DFT results

Within DFT-r2SCAN, a neutral strontium vacancy defect (v(Sr)) in cubic NbSrKPO6 (F-43m) (40-atom cell, from the pure elements) is found to have an energy of formation of 2.46 eV.

Within rVV10, neutral antisite sulfur on the nickel sublattice (S(Ni)) in monoclinic nickel phosphorus trisulfide (C2/m) (30-atom cell, from the pure elements) is found to have an energy of formation of 2.67 eV.

A neutral aluminum vacancy defect (v(Al)) (site 1 of 2) in rhombohedral Al2Ga3InP6 (R3) (24-atom cell, from the pure elements) was studied in WC (remark: doubtful: it includes the strain energy of another functional's geometry), where its energy of formation equals 4.60 eV.

Within DFT-PBEsol, a neutral cobalt vacancy defect (v(Co)) (next to 4 Co, 4 Cu and 4 Fe) in tetragonal Cu3Co3Fe2 (P4mm) (32-atom cell, from the pure elements) is found to have an energy of formation of 1.65 eV.